DFT results

| Compound | Symmetry | System | Method | Result |
|---|---|---|---|---|
| Na2ZrSe3 | C2/m, #12 | gap: HSE06, wavelength: 589, thickness: 500 | an independent-particle absorption spectrum (r2SCAN, shifted to HSE06's gap) | theoretical optical absorption edge minus bandgap 0.42 eV; n(589 nm) 2.98; birefringence value (Δn) at λ = 589 nm 0.363 |
| LiYMo2O8 | P-1, #2 | - | an independent-particle absorption spectrum (r2SCAN, shifted to HSE06's gap) | theoretical optical absorption edge minus bandgap 0.06 eV; birefringence value (Δn) at λ = 589 nm 0.023; n(589 nm) 2.07 |
| Cd2GeO4 | R-3, #148 | - | an independent-particle absorption spectrum (r2SCAN, shifted to HSE06's gap) | theoretical optical absorption edge minus bandgap 0.14 eV; birefringence value (Δn) at λ = 589 nm 0.029; n(589 nm) 1.84 |
| Mg3NiO4 | Pm-3m | - | r2SCAN+U | theoretical optical absorption edge minus bandgap 0.40 eV; birefringence value (Δn) at λ = 589 nm 0.000; n(589 nm) 1.94 |